DFT results

| Formula | Space group | System | Method | Remark | Result |
|---|---|---|---|---|---|
| β-Ga2O3 | C2/m | lithium substitutional on gallium neighboring a titanium substitutional on gallium, charge -1, on the Ga site with 6 O at 1.94 to 2.07 Å, atom: Ti with 6 O at 1.79 to 2.21 Å, part of the defect | r2SCAN ΔSCF | such values missed their lab check, which had only other elements | Ti 2p core-level shift with respect to Ti_Ga in the +1 charge state -1.06 eV; initial-state contribution to the Ti 2p core-level shift relative to substitutional Ti on the Ga site in charge state +1 -1.22 eV; core-hole screening contribution to the Ti 2p binding-energy shift with respect to substitutional Ti_Ga with charge +1 0.16 eV |
| baddeleyite-type HfO2 | - | nitrogen substitutional on oxygen neighboring a titanium substitutional on hafnium, charge -1, on the O site with 4 Hf at 2.14 to 2.25 Å, atom: Ti with 1 N at 1.94 Å and 6 O at 1.96 to 2.35 Å, part of the defect | r2SCAN ΔSCF | such values missed their lab check, which had only other elements | Ti 2p core-level shift with respect to Ti_Hf in the 0 charge state -0.96 eV; initial-state contribution to the Ti 2p core-level shift relative to substitutional Ti on the Hf site in charge state 0 -0.85 eV; core-hole screening contribution to the Ti 2p binding-energy shift with respect to substitutional Ti_Hf with charge 0 -0.11 eV |